Calculated properties

Crystal, Space group, Functional, Reflectivity for light of wavelength 450 nm [%], Reflectivity for light of wavelength 550 nm [%], Reflectivity for light of wavelength 633 nm [%], Reflectivity for light of wavelength 650 nm [%]
GeHf4Ni, No. 97, DFT (r2SCAN), 46, 48, 59, 60
Ir2SnZr, No. 194, DFT (r2SCAN), 48, 50, 45, 44
Ca2In3Sn, No. 25, DFT (r2SCAN), 62, 64, 69, 70
LaPdSiZn2, No. 44, DFT (r2SCAN), 46, 51, 56, 58
CuPd2Rh, No. 160, DFT (r2SCAN), 67, 68, 69, 70
B6C3ScTh2, No. 191, DFT (r2SCAN), 34, 40, 41, 42
CuGaTi, No. 194, DFT (r2SCAN), 44, 48, 52, 53
CLa4Sb2, No. 139, r²SCAN+rVV10, 36, 37, 34, 33
Ni2PtSe6, No. 12, r²SCAN+rVV10, 55, 58, 57, 56
PtInSn, F-43m, DFT (r2SCAN), 56, 49, 48, 50
MoIrZn, P4mm, DFT (r2SCAN), 61, 60, 58, 58
Ag4Ca3Pd2, No. 12, DFT (r2SCAN), 45, 55, 66, 68